{"compound": "Ni₃Al intermetallic", "space_group": "I4/mmm", "method": "PBEsol+DMFT", "largest lasting moment of a d shell in the paramagnet [μB]": 0.202, "largest instantaneous moment of a d shell [μB]": 1.009, "mass enhancement of the quasiparticles": 1.637}
{"compound": "NbPt₂ intermetallic", "space_group": "I4/mmm", "method": "PBEsol+DMFT", "largest lasting moment of a d shell in the paramagnet [μB]": 0.115, "largest instantaneous moment of a d shell [μB]": 1.684, "mass enhancement of the quasiparticles": 1.074}